PBEsol predicts that Na2NiO2 in R-3m (on the lattice of Ag2NiO2) has a net magnetic moment μ of 0.23 μ_B/atom.
PBEsol gives ScNiF6 in R-3 a net magnetic moment μ of 0.12 μ_B/atom.
PBEsol+U predicts that NdNiSi3 in I4mm has a net magnetic moment μ of 0.61 μ_B/atom.
HSE12 gives Ag3PdNi in P2/m (at 4 GPa) (remark: doubtful: the cell isn't fully relaxed) a net magnetic moment μ of 0.20 μ_B/atom.
MS-B86bl predicts that Ni5Al in Cmmm has a net magnetic moment μ of 0.35 μ_B/atom.
HSE03 gives Cu2SiO4 in I-42d a net magnetic moment μ of 0.29 μ_B/atom.
PBEsol predicts that Ba2LaFeO6 in Fm-3m (on the lattice of Ba2ScFeO6) has a net magnetic moment μ of 0.30 μ_B/atom.
r2SCAN+rVV10 gives BaCo2Cu in Cm a net magnetic moment μ of 0.64 μ_B/atom.
HSE06 gives Co2AgAl in P3m1 (+2% uniaxial strain along [1-100], other dimensions held) a net magnetic moment μ of 1.04 μ_B/atom.
LDA (VWN) predicts that PtNi2Zn in I-4m2 has a net magnetic moment μ of 0.21 μ_B/atom.
SCAN predicts that Mn2PtGe in P4/mmm (-3.6% uniaxial strain along [100], other dimensions held) has a net magnetic moment μ of 1.94 μ_B/atom.
r2SCAN+rVV10 gives Ni2PbO4 in Fd-3m a net magnetic moment μ of 0.57 μ_B/atom.